monoclinic hafnium oxide (P21/c), Sr–W defect pair (Sr_Hf–W_Hf), charge +1, spin 1/2, about C1 symmetry, nucleus: Hf with 7 O at 2.04 to 2.27 Å, 3.89 Å from the atom with the most spin / DD-PBE0 on HSE06 geometries (remark: this charge is never the stable one; the isotropic part lacks core polarization) / ¹⁷⁷Hf isotropic hyperfine parameter a_iso: 5.40 MHz / ¹⁷⁷Hf anisotropic hyperfine parameter b (A∥ = a + 2b): 2.88 MHz